DFT results

Within r2SCAN+rVV10, the reaction SiH3* + H* → SiH2* + H2(g) (elimination from an adsorbed fragment; the group's H leaves with the other site's H, and its Si atom bonds to that site) at two neighbouring top atoms (Si-SiH3 and Si-H) on 4H-SiC(0001) passivated with hydrogen except at the sites involved (0.98 nm² cell) is found to have a change in the cell's outward dipole (at the transition state, from the surface before the step) of -0.01 e Å and a change in the cell's outward dipole (after the step, with any gaseous product gone, from the surface before the step) of 0.04 e Å.